Computed values

[rev-vdW-DF2] RhCl(CO)₂ adsorbate on Rh(100) (remark: some starts fell apart, so it may be short-lived): change in zero-point energy upon adsorption = -0.03 eV, net QTAIM charge on the adsorbate = -0.55 e, work function shift on adsorption at 1 adsorbate per 1.16 nm² = 0.35 eV, largest harmonic frequency of the adsorbed species = 1836 1/cm
[rev-vdW-DF2] CHCCHCCF₂ adsorbed on θ-CuAl₂(101) (Al/Cu-terminated): change in zero-point energy upon adsorption = 0.02 eV, net QTAIM charge on the adsorbate = -2.76 e, work function shift on adsorption at 1 adsorbate per 1.41 nm² = 0.32 eV, largest harmonic frequency of the adsorbed species = 2986 1/cm
[rev-vdW-DF2] Al(CH₃CH(CH₂)CH₃)Cl₂* on Al/Ru-terminated RuAl(110): change in zero-point energy upon adsorption = -0.03 eV, net QTAIM charge on the adsorbate = -0.12 e, work function shift on adsorption at 1 adsorbate per 1.01 nm² = -0.19 eV, largest harmonic frequency of the adsorbed species = 2999 1/cm
[rev-vdW-DF2] AlCpI2 adsorbed on Al-terminated Ni2Al3(10-11) (remark: an adsorbate's ring lies on the surface, and has nearly left its metal; some starts fell apart, so it may be short-lived): change in zero-point energy upon adsorption = -0.05 eV, net QTAIM charge on the adsorbate = -2.29 e, work function shift on adsorption at 1 adsorbate per 1.21 nm² = 0.08 eV, largest harmonic frequency of the adsorbed species = 3086 1/cm
[rev-vdW-DF2] CH3C(CH2)OH adsorbed on Ir(100): change in zero-point energy upon adsorption = 0.02 eV, net QTAIM charge on the adsorbate = -0.09 e, work function shift on adsorption at 1 adsorbate per 1.19 nm² = -0.79 eV, largest harmonic frequency of the adsorbed species = 3528 1/cm
[rev-vdW-DF2] NiCp(NO) adsorbed on Al-terminated NiAl(100) (remark: an adsorbate's ring lies on the surface, and has nearly left its metal): change in zero-point energy upon adsorption = -0.12 eV, net QTAIM charge on the adsorbate = -3.91 e, work function shift on adsorption at 1 adsorbate per 1.0 nm² = 0.07 eV, largest harmonic frequency of the adsorbed species = 3081 1/cm
[rev-vdW-DF2] Hacac adsorbed on Al/Cu-terminated η2-CuAl(001) (axes b < c < a), Hacac: acetylacetone (enol): change in zero-point energy upon adsorption = 0.01 eV, net QTAIM charge on the adsorbate = -1.62 e, work function shift on adsorption at 1 adsorbate per 1.23 nm² = -0.19 eV, largest harmonic frequency of the adsorbed species = 3074 1/cm
[rev-vdW-DF2] Al(N(CH3)2)3 adsorbed on Al-terminated D023-ZrAl3(110): change in zero-point energy upon adsorption = 0.04 eV, net QTAIM charge on the adsorbate = -0.96 e, work function shift on adsorption at 1 adsorbate per 2.45 nm² = -0.38 eV, largest harmonic frequency of the adsorbed species = 3012 1/cm
[rev-vdW-DF2] CH₃C(CH₂)OH adsorbate on W(110): change in zero-point energy upon adsorption = -0.05 eV, net QTAIM charge on the adsorbate = -0.80 e, work function shift on adsorption at 1 adsorbate per 1.14 nm² = -0.67 eV, largest harmonic frequency of the adsorbed species = 3514 1/cm